Computed values

Hf-Al-Pb compound Hf4AlPb [I422, no. 97] by GGA-PBEsol (remark: doubtful) => enthalpy of mixing ΔH_mix from the I4/mcm end members Hf2Pb and Hf2Al -22.30 meV atom⁻¹